Formula, Symmetry, System, Functional, "Generalized coordinate change ΔQ, charge states 0/-1 [amu^½ Å]", Maximum atomic displacement between charge states 0 and -1 [Å]
monoclinic HfO2, P21/c, "interstitial Hf, net spin 0 μB at charge 0 and 1 μB at charge -1", HISS, 5.68, 0.35